DFT results

Task: estimate the r2SCAN result for MgBeO2 [#156].
Answer: cell volume per atom 8.5 Å^3/atom

Q: What does r2SCAN give for ZnMo2O5 [#8]?
A: The ρ is 6.20 g/cc, the E_compound − E_competing phases is 50 meV/atom and the cohesive energy is 5.33 eV per atom.

Q: What does r2SCAN give for HfMoRu [#65]?
A: The ΔH_f is -0.56 eV per atom.

Q: What does r2SCAN give for cristobalite-like BPO4?
A: The shear modulus is 66 GPa and the modulus of elasticity is 148 GPa.

Q: What does r²SCAN+rVV10 give for BiAuSc2O6 [#140]?
A: The cell volume per atom is 12.3 Å^3/atom.

Q: What does a learned potential, harmonic, on a structure that the potential relaxed and DFT didn't give for Pt4Si [#65]?
A: The lowest Γ-point optical phonon frequency from a machine-learned potential (negative if imaginary) is 67 cm⁻¹, the ML-potential frequency of the top Gamma-point phonon excluding the LO shift is 396 cm⁻¹, the lowest cell-doubling zone-boundary phonon frequency (MLIP, imaginary modes shown as negative) is 48 cm⁻¹, the most negative phonon frequency (MLIP, 0 if no imaginary modes) is 0 cm⁻¹, the highest phonon frequency from a machine-learned interatomic potential is 396 cm⁻¹ and the average phonon frequency from a machine-learning interatomic potential is 162 cm⁻¹.

Task: estimate the r2SCAN result for Cr2Ge [#63].
Answer: cell volume per atom 15.3 Å^3/atom

Q: What does r2SCAN give for Bi2O3 [#146]?
A: The ΔH_f is -1.15 eV per atom.
As measured, Bi2O3 (monoclinic, P21/c) has a formation enthalpy of -574 kJ/mol, or -1.19 eV/atom (298 K).

Task: estimate the r2SCAN result for NbV4Ga3 [#229].
Answer: ρ 7.04 g/cc, E_compound − E_competing phases 71 meV/atom, cohesive energy 4.46 eV per atom and DOS at E_F 0.79 per eV per atom

Q: What does r²SCAN+DMFT at 600 K with a fixed double counting give for Co3Si5 [#87]?
A: The magnetic-ion contribution to the states at the poorer edge of the DMFT gap (0 if there is no gap or a wide band sets it) is 0.00 %.

Q: What does r2SCAN give for Be4BO4N [#36]?
A: The ΔH_f is -2.59 eV per atom.

Q: What does r²SCAN+rVV10 give for a VS2(001) slab [#119]?
A: The surface energy σ is 0.36 J m⁻².

Task: estimate the r²SCAN+rVV10 result for a LiBiPo2(0001) slab [#166].
Answer: ionization potential (IP) 4.23 eV

Q: What does r2SCAN give for LaGa3O3 [#4]?
A: The ρ is 6.46 g/cc, the E_compound − E_competing phases is 68 meV/atom, the cohesive energy is 5.05 eV per atom and the DOS at E_F is 0.09 per eV per atom.

Q: What does r2SCAN give for Co2NiPt [Cmcm]?
A: The total magnetic moment per atom is 1.29 μB/atom.

Q: What does r2SCAN give for Ta2RuAu [#129]?
A: The ρ is 16.35 g/cc, the E_compound − E_competing phases is 48 meV/atom, the cohesive energy is 6.65 eV per atom and the DOS at E_F is 0.59 per eV per atom.